{"compound": "single iridium atom on the (111) face of platinum", "method": "r2SCAN+rVV10", "d_min(adatom–Pt) at the saddle point of the lowest-energy hopping path [Å]": 2.43, "perpendicular height at the transition state for the most favourable hop, referenced to the clean surface's highest atom [Å]": 1.75, "Bader partial charge at the lowest-barrier hop's transition state [e]": 0.14, "abs(μ_spin) on the adatom (Hirshfeld, easiest-hop saddle) [μ_B]": 1.60}